{"formula": "skutterudite IrP3", "xc": "DFT-r2SCAN", "static k value": 15.9}